Computed values

Co7O12 (space group R3) by r2SCAN+rVV10 => magnetic moment 0.16 μB per atom
Yb2O2(CN2) (space group P-3m1) by r²SCAN (remark: the magnetic order is undecided) => magnetic moment 0.29 μB per atom
Mg2Ni5ZnB (space group I4/mmm) by r²SCAN => magnetic moment 0.00 μB per atom
TiSiO4 (space group I41/amd) by r2SCAN+U => magnetic moment 0.00 μB per atom